According to mBEEF, a substitutional iodine impurity at the tellurium site in LuAgTe<sub>2</sub> in P-3m1 (1 out of 18) (remark: doubtful: it includes the strain energy of another functional's geometry) has a substitution energy of 0.61 eV.

According to hybrid DFT (HSE06), Zr substituting for Bi in Cu3BiSe4 in I-42m (1 in 4) has a substitution energy of -3.13 eV.